Computed values

The (10-10) facet of Ni4Ta2O9 (nickel tantalum oxide) [P-3c1] was studied in r2SCAN, where its surface energy equals 1.2 J/m^2.
Within r2SCAN, In3GaO6 (indium gallium oxide) [R-3] is found to have a hole polaron level above the VBM of 1.05 eV and a self-trapped hole (STH) binding energy of 0.372 eV.
Within r2SCAN+U, harmonic, AlWO4 [C2/m] is found to have a lowest ω_opt(Γ) (r2SCAN+U, < 0 if imaginary) of 158 cm^-1, a highest Γ-point phonon frequency without LO-TO splitting (r2SCAN+U) of 895 cm^-1, a r2SCAN+U frequency of the lowest cell-doubling zone-boundary phonon (imaginary modes listed as negative) of 81 cm^-1, a largest imaginary phonon frequency (r2SCAN+U, reported as negative, 0 if none) of 0 cm^-1, a highest r2SCAN+U phonon frequency of 912 cm^-1 and an average phonon frequency (r2SCAN+U) of 445 cm^-1.
Pb27Ti2WO33 (lead titanium tungsten oxide) [P1] was studied in HSE06, where its theoretical Eg equals 0.0 eV.